Simulation summary

Crystal & Symmetry & Case & Functional & Remark & Work function φ [eV] \\
\hline
Zr$_{2}$AlSi$_{2}$ (zirconium aluminum silicide) & C2/c & (010) facet, 7.8 Å slab & PBEsol & doubtful: the k-mesh, or the interpolation on it, may be too coarse & 3.9 \\
ordered W$_{0.75}$Mo$_{0.25}$N(110) surface & Pmn2$_{1}$ & 8.1 Å slab & r2SCAN & - & 3.8 \\
TiTa$_{8}$ intermetallic & I4/mmm & (100) facet, 9.8 Å slab & PBEsol & - & 3.9 \\
CoAuIn intermetallic & P3m1 & (11$\bar{2}$0) facet, 6.7 Å slab & PBEsol & - & 4.6 \\
Au$_{5}$Zn$_{4}$Ge (gold zinc germanide) & P4/mmm & (110) facet, 4.5 Å slab & optPBE-vdW & doubtful & 4.8 \\
TiNb5 & Cmmm & (100) surface, 9.2 Å film & r2SCAN+SOC & - & 4.6 \\
BaPtAuBiSb(010) surface & P2$_{1}$/m & 9.6 Å slab & PBEsol & - & 3.7 \\
CoCu3Al6 & P3m1 & (11-20) surface, 6.1 Å film & r2SCAN & - & 4.7 \\
Hf$_{2}$CoGe$_{2}$ (hafnium cobalt germanide) & P4/mbm & (100) facet, 9.3 Å slab & HSEsol & - & 3.9 \\
V$_{2}$Mo$_{3}$Cr$_{4}$ intermetallic & P$\bar{3}$m1 & (10$\bar{1}$0) facet, 3.6 Å slab & r2SCAN & - & 4.0 \\
OsAl intermetallic & Pm$\bar{3}$m & (110) facet, 6.4 Å slab & PBEsol & - & 5.0 \\
LaRhSn$_{2}$ intermetallic & Cmcm & (001) facet, 9.2 Å slab & rev-vdW-DF2 & - & 4.2 \\